Within r2SCAN shifted to the HSE06 gap+SOC, As1 Bi1 Cs2 Li4 (Pmm2) is found to have a RI at 589 nm (along a) of 3.01, a n (E ∥ b, λ = 589 nm) of 3.06 and an index of refraction for c-polarized light (589 nm) of 3.02.
Ba2 H1 I1 O1 (C2/m) was studied in r2SCAN+rVV10 shifted to the HSE06 gap, where its index of refraction at 5° to the a-axis for a wavelength of 589 nm equals 1.94, its RI at 589 nm (close to the ab-plane normal) equals 1.97 and its n (E ∥ b, λ = 589 nm) equals 1.98.
Within r2SCAN+U shifted to the HSE06 gap, F5 Mn1 Zn1 (P21/c) is found to have an index of refraction for c-polarized light (589 nm) of 1.50, a n (E ∥ b, λ = 589 nm) of 1.62 and a RI (589 nm, ⊥ bc plane) of 1.62.
Within r2SCAN+U shifted to the HSE06 gap, As2 Fe1 K2 O8 (P-3) is found to have an ordinary refractive index at 589 nm of 2.78 and an index of refraction for c-polarized light (589 nm) of 2.12.
Within r2SCAN+rVV10 shifted to the HSE06 gap, B4 H16 U1 (Cmcm) is found to have a RI at 589 nm (along a) of 1.79, a n (E ∥ b, λ = 589 nm) of 1.85 and an index of refraction for c-polarized light (589 nm) of 1.81.
Ag1 Se2 Tm1 (P212121) was studied in r2SCAN shifted to the HSE06 gap, where its RI at 589 nm (along a) equals 2.91, its n (E ∥ b, λ = 589 nm) equals 3.02 and its index of refraction for c-polarized light (589 nm) equals 2.99.
Within r2SCAN shifted to the HSE06 gap, LiSCN (Pnma) is found to have a RI at 589 nm (along a) of 1.96, a n (E ∥ b, λ = 589 nm) of 1.68 and an index of refraction for c-polarized light (589 nm) of 2.28.
Within r2SCAN shifted to the HSE06 gap, CuAl6(PO4)4(OH)8·4H2O (P-1) is found to have an index of refraction at 32° to the a-axis for a wavelength of 589 nm of 1.57, an index of refraction at 59° to the a-axis for a wavelength of 589 nm of 1.58 and an index of refraction at 589 nm along a principal axis tilted 50° from b of 1.62.
C32H24N2O2 (C2) was studied in r2SCAN+rVV10 shifted to the HSE06 gap, where its n (E ∥ b, λ = 589 nm) equals 1.89, its index of refraction at 5° to the a-axis for a wavelength of 589 nm equals 1.90 and its RI at 589 nm (close to the ab-plane normal) equals 2.11.
Cs2 Mo4 O13 (P-1) was studied in r2SCAN shifted to the HSE06 gap, where its index of refraction at 12° to the a-axis for a wavelength of 589 nm equals 2.01, its principal refractive index at 589 nm approximately along b* equals 2.05 and its n (λ = 589 nm, E at 25° to c) equals 2.05.
Within r2SCAN shifted to the HSE06 gap, ScIn3S6 (P21/m) is found to have a n (λ = 589 nm, E at 41° to c) of 3.01, a n (E ∥ b, λ = 589 nm) of 3.17 and an index of refraction at 19° to the a-axis for a wavelength of 589 nm of 3.25.
Ag1 Gd1 S3 Sr1 (C2/m) was studied in r2SCAN shifted to the HSE06 gap, where its index of refraction at 6° to the a-axis for a wavelength of 589 nm equals 2.58, its RI at 589 nm (close to the ab-plane normal) equals 2.62 and its n (E ∥ b, λ = 589 nm) equals 2.64.
C26H32Cd2N6O12 (P-1) was studied in r2SCAN+rVV10 shifted to the HSE06 gap, where its index of refraction at 25° to the a-axis for a wavelength of 589 nm equals 1.54, its n (λ = 589 nm, E at 28° to c) equals 1.85 and its index of refraction at 589 nm along a principal axis tilted 49° from b equals 1.87.
Within r2SCAN+rVV10 shifted to the HSE06 gap, C4H12Cl4S2Zr (Cc) is found to have an index of refraction at 53° to the a-axis for a wavelength of 589 nm of 1.75, a n (E ∥ b, λ = 589 nm) of 1.78 and a n (λ = 589 nm, E at 36° to c) of 1.82.
Rb2PbTh2Te6 (C2/m) was studied in r2SCAN+rVV10 shifted to the HSE06 gap, where its RI (λ = 589 nm, ⊥ ab plane) equals 2.59, its n (E ∥ b, λ = 589 nm) equals 3.04 and its RI at 589 nm (along a) equals 3.04.
Within r2SCAN shifted to the HSE06 gap, F8 Na2 Pb1 Tc1 (P2/m) is found to have a n (λ = 589 nm, E at 34° to c) of 1.59, an index of refraction at 36° to the a-axis for a wavelength of 589 nm of 1.66 and a n (E ∥ b, λ = 589 nm) of 1.66.
Within r2SCAN+rVV10 shifted to the HSE06 gap, Br6 Sn1 Tc1 (C2/m) is found to have a n (λ = 589 nm, E at 42° to c) of 0.85, an index of refraction at 25° to the a-axis for a wavelength of 589 nm of 2.32 and a n (E ∥ b, λ = 589 nm) of 2.55.
Within r2SCAN+U shifted to the HSE06 gap, F7 Mo1 Rb3 (Cm) is found to have an index of refraction at 18° to the a-axis for a wavelength of 589 nm of 1.51, a n (λ = 589 nm, E at 62° to c) of 1.54 and a n (E ∥ b, λ = 589 nm) of 1.54.
Ag2WSe4 (I-42m) was studied in r2SCAN+rVV10 shifted to the HSE06 gap, where its ordinary refractive index at 589 nm equals 3.58 and its index of refraction for c-polarized light (589 nm) equals 4.03.
Mn3 O8 Rb1 (C2/m) was studied in r2SCAN+U shifted to the HSE06 gap, where its n (E ∥ b, λ = 589 nm) equals 1.48, its n (λ = 589 nm, E at 49° to c) equals 2.69 and its index of refraction at 40° to the a-axis for a wavelength of 589 nm equals 3.00.
C11H9BrN4S (Pc) was studied in r2SCAN+rVV10 shifted to the HSE06 gap, where its index of refraction at 24° to the a-axis for a wavelength of 589 nm equals 1.62, its n (E ∥ b, λ = 589 nm) equals 1.96 and its n (λ = 589 nm, E at 33° to c) equals 2.24.
Cl4 Cu3 O12 Te4 Yb2 (P-1) was studied in r2SCAN+rVV10 shifted to the HSE06 gap, where its n (λ = 589 nm, E at 33° to c) equals 1.94, its index of refraction at 589 nm along a principal axis tilted 23° from b equals 2.10 and its index of refraction at 31° to the a-axis for a wavelength of 589 nm equals 2.17.
Bi4 Li2 Mg2 Sr3 (P-3m1) was studied in r2SCAN+rVV10 shifted to the HSE06 gap, where its ordinary refractive index at 589 nm equals 4.22 and its index of refraction for c-polarized light (589 nm) equals 4.43.
Within r2SCAN shifted to the HSE06 gap, Ba1 Ir4 S8 (C2/m) is found to have a n (λ = 589 nm, E at 12° to c) of 3.79, a n (E ∥ b, λ = 589 nm) of 3.96 and an index of refraction at 50° to the a-axis for a wavelength of 589 nm of 3.98.
Within r2SCAN+rVV10 shifted to the HSE06 gap, CsCa2Cl5 (Immm) is found to have a RI at 589 nm (along a) of 1.72, a n (E ∥ b, λ = 589 nm) of 1.73 and an index of refraction for c-polarized light (589 nm) of 1.73.
O7 Sn1 Ti3 (P21/m) was studied in r2SCAN shifted to the HSE06 gap, where its RI at 589 nm (close to the ab-plane normal) equals 2.47, its n (E ∥ b, λ = 589 nm) equals 2.54 and its index of refraction at 3° to the a-axis for a wavelength of 589 nm equals 2.59.
Ba1 S3 Te1 (Pnma) was studied in r2SCAN+rVV10 shifted to the HSE06 gap, where its RI at 589 nm (along a) equals 2.60, its n (E ∥ b, λ = 589 nm) equals 2.85 and its index of refraction for c-polarized light (589 nm) equals 2.79.
Within r2SCAN shifted to the HSE06 gap, Hf1 Mn2 S4 (P4122) is found to have an ordinary refractive index at 589 nm of 2.95 and an index of refraction for c-polarized light (589 nm) of 2.93.
Ca6 Ge1 Sn2 (P-62m) was studied in r2SCAN shifted to the HSE06 gap, where its ordinary refractive index at 589 nm equals 4.36 and its index of refraction for c-polarized light (589 nm) equals 4.09.
Within r2SCAN+rVV10 shifted to the HSE06 gap, Cs1 Na1 Pd1 Sb2 (Cmcm) is found to have a RI at 589 nm (along a) of 3.20, a n (E ∥ b, λ = 589 nm) of 1.83 and an index of refraction for c-polarized light (589 nm) of 3.14.
O5 Rh1 Sc1 Sr2 (Cmc21) was studied in r2SCAN shifted to the HSE06 gap, where its RI at 589 nm (along a) equals 2.35, its n (E ∥ b, λ = 589 nm) equals 2.18 and its index of refraction for c-polarized light (589 nm) equals 2.10.
Within r2SCAN+rVV10 shifted to the HSE06 gap, Na1 Se2 (I-42d) is found to have an ordinary refractive index at 589 nm of 3.33 and an index of refraction for c-polarized light (589 nm) of 2.65.